| Crystal | System | Functional | Remark | C 1s initial-state CLS (binding-energy scale, perfect-crystal reference) of one atom at a distance of 3.3 Å from the defect centre [eV] | Initial-state ΔE<sub>B</sub>(C 1s), defective minus perfect crystal, for a single atom 3.8 Å from the defect centre (lower signed value of 2 site types there) [eV] | Initial-state ΔE<sub>B</sub>(C 1s) w.r.t. perfect crystal (one atom at r = 3.8 Å from defect center, higher-valued of 2 site types at this r) [eV] |
|---|---|---|---|---|---|---|
| 4H-SiC | N interstitial defect, polytype 4H, total charge Q = -1 | DFT-r2SCAN | such values missed their lab check | -0.24 | -0.67 | -0.61 |